Simulation summary

According to HSE06, ZrTiSn (P4/nmm) (remark: doubtful: it includes the strain energy of another functional's geometry) has a formation energy of -0.50 eV per atom. At the r2SCAN+D3(BJ) level, ordered Cs₀.₅Rb₀.₅BrF (I4mm) shows a formation energy of -2.08 eV per atom. At the r2SCAN level, ordered Ba₀.₅Sr₁.₅Pt₄GeSb₃ (Fmm2) shows a formation energy of -0.86 eV per atom. According to PET-OMAD-S (machine-learned potential), HfTa₂NbC₄ (R3m) has a formation energy of -0.79 eV per atom. According to PBEsol, Pt₂InS₃ (P3̄m1) has a formation energy of -0.48 eV per atom. According to PET-MAD-S 1.6+D3(BJ) (machine-learned potential), a sheet of MgAu₂F₈ (C2/m) (1-layer) has a formation energy of -1.82 eV per atom. According to HSE06, Y2RhNiAl (Imm2) (remark: doubtful: it includes the strain energy of another functional's geometry) has a formation energy of -0.82 eV per atom. At the PBEsol level, ordered Al₀.₁₂₅In₀.₃₇₅Ga₀.₅P₀.₇₅Sb₀.₂₅ (Pm) shows a formation energy of -0.23 eV per atom. According to r2SCAN, LaSnSe (P4/nmm) has a formation energy of -1.54 eV per atom. At the SCAN level, ordered In₀.₅Ga₀.₅AlSe₃ (Cm) (remark: doubtful: it includes the strain energy of another functional's geometry) shows a formation energy of -0.75 eV per atom. At the optB86b-vdW level, TaCoCuAl (F4̄3m) (remark: doubtful: it includes the strain energy of another functional's geometry) shows a formation energy of -0.29 eV per atom. According to LDA, HgVO₃ (P1̄) (remark: doubtful: it includes the strain energy of another functional's geometry) has a formation energy of -1.95 eV per atom.